Computed values

| formula | case | functional | remark | result |
|---|---|---|---|---|
| non-crystalline La₂Hf₂O₇ | reaction Hf-O + H2 → Hf-H + H-O of one molecule with one Hf-O bond, at one 1.98 Å bond chosen for a low-energy saddle point, where the Hf under attack has 6 O neighbours and the leaving O has 1 Hf and 2 La, its other bonds lying at 106° and 128° to this one | transition-state theory on r2SCAN+rVV10 | not checked against measurements; a learned potential made the glass; other bonds change too; the search is unsure in glasses with a metal; rough, as the saddle's unstable mode wasn't resolved; the attacked bond doesn't fully break; the energy may include a settling of the glass; no tunnelling or back reaction | reaction rate per bond at 400 °C in equilibrium with a gas reservoir at 1 bar (log10 of the value in s⁻¹) -1.3; reaction rate per bond at 900 °C in equilibrium with a gas reservoir at 1 bar (log10 of the value in s⁻¹) 1.8 |
| non-crystalline TiSi₂O₆ | reaction Si-O + NH3 → Si-NH2 + H-O of one molecule with one Si-O bond, for one 1.64 Å Si–O bond chosen for a low-energy transition state, attacked Si bonded to 4 O, leaving O bonded to 1 Si and 1 Ti with a bond angle of 140° | transition-state theory on r2SCAN+rVV10 | not checked against measurements; a learned potential made the glass; other bonds change too; may be several orders of magnitude too high; the search is unsure in glasses with a metal; rough, as the saddle's unstable mode wasn't resolved; no tunnelling or back reaction | reaction rate per bond at 25 °C in equilibrium with a gas reservoir at 1 bar (log10 of the value in s⁻¹) -5.5 |
| non-crystalline CaMgSi₂O₆ | reaction Si-O + HF → Si-F + H-O of one molecule with one Si-O bond, at one 1.62 Å bond chosen for a low-energy saddle point, where the Si under attack has 4 O neighbours and the leaving O has 1 Si and 2 Mg, its other bonds lying at 110° and 120° to this one | transition-state theory on r2SCAN+rVV10 | not checked against measurements; a learned potential made the glass; other bonds change too; may be several orders of magnitude too high; the search is unsure in glasses with a metal; the highest of 2 saddles; the attacked bond doesn't fully break; no tunnelling or back reaction | reaction rate per bond at 25 °C in equilibrium with a gas reservoir at 1 bar (log10 of the value in s⁻¹) 11.5 |
| amorphous LaAlO3 | reaction Al-O + H2 → Al-H + H-O of one molecule with one Al-O bond, at one 1.78 Å bond picked as typical, with the attacked Al bonded to 4 O, and the leaving O to 2 Al and 1 La at angles of 114° and 122° to the bond | transition-state theory on r2SCAN+rVV10 | not checked against measurements; a learned potential made the glass; other bonds change too; the search is unsure in glasses with a metal; no tunnelling or back reaction | reaction rate per bond at 400 °C in equilibrium with a gas reservoir at 1 bar (log10 of the value in s⁻¹) -10.1; reaction rate per bond at 900 °C in equilibrium with a gas reservoir at 1 bar (log10 of the value in s⁻¹) -2.9 |
| non-crystalline Si₂N₂O | reaction Si-O + CH3OH → Si-OCH3 + H-O of one molecule with one Si-O bond, scission of a representative 1.64 Å bond, with 1 O and 3 N around the attacked silicon and 2 Si subtending 114° at the leaving oxygen | transition-state theory on r2SCAN+rVV10 | not checked against measurements; a learned potential made the glass; other bonds change too; may be several orders of magnitude too high; the attacked bond doesn't fully break; a higher saddle may lie on the way; no tunnelling or back reaction | reaction rate per bond at 25 °C in equilibrium with a gas reservoir at 1 bar (log10 of the value in s⁻¹) -53.0 |
| non-crystalline InGaZnO₄ | reaction Zn-O + CH3OH → Zn-OCH3 + H-O of one molecule with one Zn-O bond, one site chosen for a low-lying TS, bond length 1.97 Å, attacked Zn neighbors: 4 O, leaving O neighbors: 2 Zn + 2 In, angles to the bond: 84°, 113°, 166° | transition-state theory on r2SCAN+rVV10 | not checked against measurements; a learned potential made the glass; other bonds change too; the search is unsure in glasses with a metal; the highest of 2 saddles; rough, as the saddle's unstable mode wasn't resolved; a higher saddle may lie on the way; no tunnelling or back reaction | reaction rate per bond at 400 °C in equilibrium with a gas reservoir at 1 bar (log10 of the value in s⁻¹) -3.8; reaction rate per bond at 900 °C in equilibrium with a gas reservoir at 1 bar (log10 of the value in s⁻¹) -0.9 |
| amorphous ZnSnO3 | reaction Sn-O + H2 → Sn-H + H-O of one molecule with one Sn-O bond, at one 1.96 Å bond picked for a low transition state, with the attacked Sn bonded to 5 O, and the leaving O to 2 Zn and 1 Sn at angles of 104° and 124° to the bond | transition-state theory on r2SCAN+rVV10 | not checked against measurements; a learned potential made the glass; the search is unsure in glasses with a metal; reducing the cations instead may be far more favourable; the attacked bond doesn't fully break; the energy may include a settling of the glass; a higher saddle may lie on the way; no tunnelling or back reaction | reaction rate per bond at 400 °C in equilibrium with a gas reservoir at 1 bar (log10 of the value in s⁻¹) -1.9; reaction rate per bond at 900 °C in equilibrium with a gas reservoir at 1 bar (log10 of the value in s⁻¹) 1.8 |
| non-crystalline La₂Si₂O₇ | reaction Si-O + CH3OH → Si-OCH3 + H-O of one molecule with one Si-O bond, scission of a representative 1.66 Å bond, with 4 O around the attacked silicon and 2 Si subtending 118° at the leaving oxygen | transition-state theory on r2SCAN+rVV10 | not checked against measurements; a learned potential made the glass; other bonds change too; the search is unsure in glasses with a metal; no tunnelling or back reaction | reaction rate per bond at 400 °C in equilibrium with a gas reservoir at 1 bar (log10 of the value in s⁻¹) -16.3; reaction rate per bond at 900 °C in equilibrium with a gas reservoir at 1 bar (log10 of the value in s⁻¹) -8.0 |